{"formula": "a-InGaZnO4 (cooling rate 3 K/ps)", "case": "O atom (neighbours Ga at 1.88 Å (which has 4 O), Zn at 2.00 Å (3 O), Zn at 2.10 Å (4 O), In at 2.18 Å (5 O); 2.97 Å from the defect) at an O vacancy (charge +2; the missing O was bonded to 1 In, 1 Ga and 2 Zn; nearest metals Zn at 2.2 Å, In at 2.5 Å, Ga at 2.7 Å, Zn at 3.0 Å and In at 3.5 Å)", "xc": "r2SCAN with a full core hole", "remark": "such values missed their lab check; a learned potential made the glass; includes a lasting rearrangement of the glass", "defect-induced shift of the same atom's O K-edge onset [eV]": 0.29, "O K-edge XANES centroid shift (same atom, with defect minus without) [eV]": -0.04}
{"formula": "amorphous Si3N4 with 4.3 NH2 and 4.3 NH per 100 Å² of surface", "case": "(ethylcyclopentadienyl)(pyrrolyl)ruthenium adsorbed on a full inhibitor layer of acetylacetone (enol) (bound by Hacac + NH2* → C5H7O2* + NH3; 3.4 per nm²), surface cell area 1.16 nm², p = 10 Pa", "xc": "transition-state theory on ωB97M-V//r2SCAN+rVV10", "remark": "not checked against measurements; one patch of a glass that a learned potential made; the slab has a lower form; with estimated vibrations", "log10 of the equilibrium fractional coverage by the intact molecule at 250 °C, ignoring reactions": -6.9}
{"formula": "lanthanum-doped Hf0.5Zr0.5O2 in the polar Pca2_1 phase, La on 6.25% of cation sites with compensating V_O on 1.56% of O sites", "case": "(111) layer biaxially strained by -2%, one Hf15Zr15La2O63 quasirandom cell, no configurational averaging", "xc": "HSE06 on r2SCAN+rVV10 geometries", "remark": "not checked against measurements", "computed E_gap (counting any defect levels) [eV]": 5.09}
{"formula": "Si-N bond-breaking reaction in wet etching of silicon nitride (modeled as a Si(NH2)2F-NHSiH3 cluster) by aqueous OH⁻ with N(CH3)4⁺", "case": "reactants plus 3 explicit H2O, preformed etchant complex conc. 1 M, associative mechanism", "xc": "ωB97M-V/C-PCM//B3LYP-D4", "remark": "this method missed its lab check", "free energy of the pre-reaction complex with respect to the isolated reactants at 25 °C [kJ/mol]": 26.6, "ΔG‡(TS1) vs. separated reactants (Si–O formation + H transfer, 25 °C) [kJ/mol]": 41.2, "Gibbs energy change from the separated reactants to the first intermediate (adduct) at 25 °C [kJ/mol]": -17.7, "TS2 free energy referenced to the free reactants (H-transfer step, T = 25 °C) [kJ/mol]": 27.2, "G(INT2, adduct) − G(separated reactants) at 25 °C [kJ/mol]": 30.0, "Gibbs free energy of the product complex relative to the separated reactants at 25 °C [kJ/mol]": -33.0}
{"formula": "gas-phase reaction SiH2Br2 → SiHBr + HBr", "xc": "ωB97M-V//PBE0-D3(BJ)", "remark": "not checked against measurements", "enthalpy of reaction at 298 K [kJ/mol]": 262.8}
{"formula": "BeIr5Mg2B2", "sg": "P4/mbm", "case": "r2SCAN-optimized geometry", "xc": "PBEsol + Boltzmann transport with a constant mean free path", "remark": "the same calculation in r2SCAN missed its lab check; may not be converged; so anisotropic that a polycrystal's value can lie far from the mean", "Hall carrier concentration n_H at 295 K (from the magnitude of the mean R_H) [×10²² cm⁻³]": 2.33, "Hall-effect mobility at 295 K per nm of carrier mean free path [cm²/Vs]": 2.27}
{"formula": "O-terminated fcc Ir(111) (ordered 1×1 adlayer, θ = 1 ML)", "case": "primitive in-plane cell", "xc": "LAK + Boltzmann transport", "remark": "the same calculation in r2SCAN missed its lab check; the layer's order was imposed; the layer has no moiré or disorder to scatter from", "1 - p (0 for a specular surface)": 0.473, "resistivity increase due to surface scattering times film thickness, per surface, for thick films [μΩ cm nm]": 2.80}
{"formula": "clean (111) surface of rhodium", "case": "C atom (in C2H5; bonded to 3 H and C; one of 2 alike) of reacted GaEt3 (split into C2H5Ga (on Rh) and 2 × C2H5 (on Rh)), coverage = 1.01/nm2", "xc": "PBEsol ΔSCF on r2SCAN+rVV10 geometries", "remark": "not checked against measurements; other products may be lower", "C 1s core-level shift vs. C bonded to 3 H and C in gaseous TEGa (adsorbate-free surface work function added) [eV]": -0.86}
{"formula": "an isolated pair of neutral Cu and Hf atoms", "case": "lowest electronic state found, spin-unrestricted", "xc": "scalar-relativistic r2SCAN", "remark": "spin-contaminated, so the true ground state's may differ", "2M_S at R = 2 Å": 1, "2M_S at R = 2.2 Å": 1}
{"formula": "CH2CHC(O)CHCHCCH(a) → CHCHC(O)CHCHCCH(a) + H(a) on the Mo(110) facet", "xc": "harmonic transition-state theory on RPBE//rev-vdW-DF2", "decadic logarithm of the forward rate coefficient in s⁻¹ at 200 °C": 7.7, "decadic logarithm of the forward rate coefficient in s⁻¹ at 300 °C": 8.6, "decadic logarithm of the forward rate coefficient in s⁻¹ at 400 °C": 9.2, "log10 of the backward rate constant in site⁻¹ s⁻¹ at 300 °C and unit coverages": 3.0, "log10 of the reaction probability per gas-surface collision at 300 °C": 0.0}
{"formula": "bare cobalt(0001)", "case": "HfCl4 adsorbed on a full inhibitor layer of aniline (bound by aniline → C6H6N* + ½ H2; 2.0 per nm²), lateral cell area: 1.47 nm²", "xc": "transition-state theory on r2SCAN+rVV10", "remark": "not checked against measurements; the inhibitors move aside, over an unknown barrier; with estimated vibrations", "k_B T² d ln k_des/dT for molecular desorption at 250 °C [eV]": 2.06, "base-10 logarithm of the Arrhenius A factor for non-dissociative desorption in s⁻¹ at 250 °C": 17.5, "log10 of the rate coefficient for molecular desorption in s⁻¹ at 150 °C": -7.0, "log10 of the rate coefficient for molecular desorption in s⁻¹ at 250 °C": -2.3, "log10 of the rate coefficient for molecular desorption in s⁻¹ at 350 °C": 0.9}
{"formula": "rhombohedral YOF", "sg": "R-3m", "case": "Ti on Y's site", "xc": "r2SCAN", "Bader charge of the Ti atom in charge state +1 [e]": 2.27, "Bader charge of the Ti atom in charge state 0 [e]": 2.00, "Bader charge of the Ti atom in charge state -1 [e]": 1.61}
{"formula": "(001) face of silicon (2×1 structure, rest of the surface covered with H)", "case": "band of the antisymmetric stretch of H bonded to Ge and Si (one mode per cell) at the reacting site after the step Cl* + H* → HCl(g) (with both atoms from the first of two neighbouring top atoms that aren't dimerised (SiH-Cl and GeH-H); each site atom also has an outer H), lateral cell size 2.4 nm²", "xc": "r2SCAN+rVV10", "remark": "not checked against measurements; this method's intensities are noisy on Si and Ge, and weak ones by twofold or more; the product may have lower forms", "infrared intensity per cell for polarization perpendicular to the surface [km/mol]": 7.4}
{"formula": "dissociative (e,2e) reaction of gas-phase InH2(AsH3) leading to neutral InH(AsH3) and the H⁺ ion", "xc": "r2SCAN-D4//ωB97X-D3(BJ)", "remark": "not checked against measurements", "thermodynamic threshold (T = 0 K) [eV]": 15.27}
{"formula": "one nitrogen atom incorporated on the silicon sublattice of TiSi at 0.7 Å below the Si/Ti-terminated (210) face", "case": "axes b < c < a, N relaxes off the site", "xc": "rev-vdW-DF2", "height h of N above the top atoms of the bare surface [Å]": -0.87, "N offset from the lattice site [Å]": 0.96, "minimum N–Ti interatomic distance [Å]": 1.86, "QTAIM charge of N [e]": -1.50, "maximal displacement magnitude among host atoms [Å]": 0.50}
{"formula": "a-InGaO (In:Ga = 1:1)", "case": "O atom (neighbours Ga at 1.97 Å (which has 5 O), In at 2.13 Å (6 O), In at 2.19 Å (6 O); 2.42 Å from the defect) at interstitial H (charge -1; as H on metal; nearest metals Ga at 1.6 Å, Ga at 2.0 Å, Ga at 2.8 Å, In at 3.2 Å and In at 3.2 Å)", "xc": "r2SCAN ΔSCF", "remark": "not checked against measurements; a learned potential made the glass; usually not the lowest form at this charge; without the cell's charged background, about 0.2 eV higher per unit of positive charge", "ΔE_B(O 1s) with respect to the pristine-film O average [eV]": -0.39}
{"formula": "polar orthorhombic (Pca21) ZrO2 with La on 6.25% of the cation sites and W on 3.12% of the cation sites", "case": "stress-free, one quasi-random Zr29La2WO64 cell", "xc": "HSE06", "remark": "not checked against measurements", "tr(ε_∞)/3": 4.66}
{"formula": "removal of one hydrogen atom from an isolated SiHF2Br molecule to leave SiF2Br", "xc": "PBE0-D3(BJ)//ωB97X-D3(BJ)", "remark": "not checked against measurements", "bond dissociation energy at 0 K [eV]": 3.84}
{"formula": "amorphous Al2O3 with 7.2 OH/nm²", "case": "reaction C6H13S* + H2 → HexSH + H* at a full inhibitor layer of hexanethiol (bound by HexSH + OH* → C6H13S* + H2O; 4.5 per nm²), lateral cell area: 1.11 nm²", "xc": "r2SCAN+rVV10", "remark": "one patch of a glass that a learned potential made; the slab has a lower form", "transition-state Bader charge of the reacting Al atom [e]": 2.55, "transition-state Bader charge of the reacting S atom [e]": -0.47}
{"formula": "monoclinic HfO2", "case": "C_O-C_O, charge state +1, 3-fold coordinated O site, C1 symmetry", "xc": "HSE06 at r2SCAN's lattice", "C–C bond length at the defect [Å]": 1.296}
{"formula": "amorphous oxide with a metal composition of In:Ga:Zn = 3:2:1", "case": "O atom (bonded to 1 In, 1 Ga and 1 Zn at 1.81 to 2.38 Å), non-defective cell, melt-quench realization 2", "xc": "r2SCAN with semicore states", "remark": "such values missed their lab check; a learned potential made the glass", "nuclear quadrupole coupling constant C_Q of ¹⁷O [MHz]": -3.66}
{"formula": "bixbyite In2O3", "sg": "Ia-3", "case": "N on O's site, in its lowest form at each charge", "xc": "DD-r2SCAN", "remark": "not checked against measurements", "(+2/0) defect level above the top of the valence band [eV]": 1.83, "dε(+2/0)/dP, referenced to the VBM [meV/GPa]": -12, "pressure dependence of the (+2/0) level depth below E_C, d(E_C − E_T)/dP [meV/GPa]": 48}
{"formula": "hexagonal wurtzite GaN(0001) slab between the N-terminated (111) surfaces of two TiN electrodes shorted together", "case": "single-domain film of 8 cation layers, sharp interfaces, rocksalt TiN electrodes strained to the film lattice", "xc": "r2SCAN+rVV10", "remark": "not checked against measurements; the electrode is strained by up to 6.6%; an electrode reconstructed; sensitive to the k-mesh", "electric field across the film thickness (negative when opposing the polarisation) [MV/cm]": -0.6}
{"formula": "parallel heterobilayer of PtS2 on GaS with AbbA BcA stacking", "case": "stacking listed bottom to top, anions in uppercase, layers strained to a common in-plane lattice constant", "xc": "HSE06-D3(BJ) on r2SCAN+rVV10 geometries", "remark": "not checked against measurements", "electrostatic potential of the top vacuum region relative to the bottom one [mV]": -145.2}